Simulation summary

ZnSnO₃ in C2/m, no. 12 by SevenNet-0 (machine-learned potential) → shear modulus (Hill average) 41.96 GPa, Young's modulus (Hill average) 112.2 GPa
TiNiAl₂ in Pmn2₁, no. 31 by PET-OMat-S (machine-learned potential) → shear modulus (Hill average) 48.45 GPa, Young's modulus (Hill average) 128.7 GPa